r²SCAN+rVV10 run on Ca2P [I4/mmm] finished: R(450 nm) = 30 %, R(550 nm) = 24 %, R(633 nm) = 26 %, R(650 nm) = 27 %